At the r2SCAN level, the GdCoAl₄(0 0 1) surface in Pmma shows a workfunction of 3.56 eV.
At the r2SCAN level, the Mn₂Fe₃(3 1 1) surface in C2/c shows a workfunction of 4.08 eV.